Computed values

Within HISS, a Si dangling bond (backed by three O) with Al in place of the Si near the interface of SiO2 on Si0.5Ge0.5(001) strained to Si (3.2 Å from interface 2 on the amorphous SiO₂ side) (remark: one site in one model; a hybrid's energy for a metal is a doubtful reference; not checked against measurements) is found to have a passivation reaction energy (negative if exothermic) exchanging atoms with fcc Al and Si (Fermi level at mid-gap of Si0.5Ge0.5) of -2.28 eV.